Computed values

compound  space group  system  theory  remark  result
Al2ZnCuY  I4mm  -  r2SCAN  -  product of resistivity and electron mean free path along the c direction 12.57 10⁻¹⁶ Ω m²
Zn2LaPtGa  I4mm  -  r2SCAN  -  product of resistivity and electron mean free path along the c direction 13.59 10⁻¹⁶ Ω m²
AgSb  I41/amd  -  r2SCAN  -  product of resistivity and electron mean free path along the c direction 8.123 10⁻¹⁶ Ω m²
MgZr2  I4/mmm  on the lattice of Zr2Cd  r2SCAN  doubtful  product of resistivity and electron mean free path along the c direction 25.22 10⁻¹⁶ Ω m²
ZnSi  R-3m  -  r2SCAN  -  product of resistivity and electron mean free path along the c direction 5.696 10⁻¹⁶ Ω m²
Ti2Pd3Ag  P4mm  on the lattice of Hf2Pd3Ag  PBEsol  -  product of resistivity and electron mean free path along the c direction 29.59 10⁻¹⁶ Ω m²
WHfGeSi3  P4mm  -  r2SCAN  -  product of resistivity and electron mean free path along the c direction 31.78 10⁻¹⁶ Ω m²
CaMgGe2Al  I-4m2  -  r2SCAN  -  product of resistivity and electron mean free path along the c direction 9.051 10⁻¹⁶ Ω m²
GaNi2Sc3  P4/mmm  -  r2SCAN  -  product of resistivity and electron mean free path along the c direction 13.81 10⁻¹⁶ Ω m²
Sn4AgPd  P4/mmm  -  r2SCAN  -  product of resistivity and electron mean free path along the c direction 10.64 10⁻¹⁶ Ω m²
Zn2Au2LaB  P4/mmm  on the lattice of LaRh2Zn2B  PBEsol  -  product of resistivity and electron mean free path along the c direction 28.88 10⁻¹⁶ Ω m²
Nb4TaMo  P-3m1  -  r2SCAN  -  product of resistivity and electron mean free path along the c direction 5.826 10⁻¹⁶ Ω m²
Ta3TiC2  P3m1  -  PBEsol  -  product of resistivity and electron mean free path along the c direction 13.13 10⁻¹⁶ Ω m²
RhPtW  I4mm  -  optB86b-vdW  -  product of resistivity and electron mean free path along the c direction 18.18 10⁻¹⁶ Ω m²
IrO2  P42/mnm  -3% uniaxial strain along [001]  PBEsol  -  product of resistivity and electron mean free path along the c direction 17.15 10⁻¹⁶ Ω m²; strain-induced change in total energy 14.85 meV per atom; uniaxial stress (tension positive) -14.50 GPa
ordered Hf2In0.5Al0.5  P-6m2  -  r2SCAN  -  product of resistivity and electron mean free path along the c direction 8.710 10⁻¹⁶ Ω m²